DFT results

WC predicts that orthorhombic Zr2SnBaO6 [#25] (remark: doubtful) has a hole conductivity effective mass (directional harmonic mean) of 2.348 m_0.
PBEsol gives orthorhombic CrMoO6 [#38] (-1.5% biaxial strain parallel to (001)) a hole conductivity effective mass (directional harmonic mean) of 1.492 m_0, a strain energy of 3.697 meV atom⁻¹ and a direction-averaged in-plane stress σip (positive for tension) of -2.679 GPa.